Computed values

According to PBEsol on HSE06 bands with spin–orbit coupling, InBN2 (space group P-4m2, #115) has a hole mobility at 300 K (in the basal plane) of 83.20 cm²/(V s), a hole mobility at 300 K (along c) of 76.34 cm²/(V s), a hole mobility at 300 K (along the stress) of 76.34 cm²/(V s) and a hole mobility at 300 K (across the stress, on average) of 83.20 cm²/(V s).